Computed values

Crystal	Case	Theory	Remark	Distance from the attacked Si to the leaving O [Å]	Distance from the attacked Si to the molecule's N [Å]	Distance from the molecule's N to the transferred H [Å]	Distance from the leaving O to the transferred H [Å]
BSG (Si₃₀B₈O₇₂, B:Si = 4:15)	reaction Si-O + NH3 → Si-NH2 + H-O of one molecule with one Si-O bond, at one 1.62 Å bond picked for a low transition state, with the attacked Si bonded to 4 O, and the leaving O to 1 B and 1 Si at an angle of 126° to the bond, at the transition state	r2SCAN+rVV10	the glass is a bond-switching model; the highest of 2 saddles; a higher saddle may lie on the way	3.36	1.71	1.53	1.04